Calculated properties

bixbyite In2O3, Bi replacing In, charge +1, spin 1/2, on the In site with 6 O at a mean 2.19 Å, about C2 symmetry, nucleus: In with 6 O at 2.11 to 2.26 Å, 3.44 Å from the atom with the most spin, mean of 2 alike; PBEsol on HSE06 geometries; quadrupole coupling eQVzz/h of ¹¹⁵In: 150 MHz; net spin on the atom (in its Voronoi cell): 0.000 electrons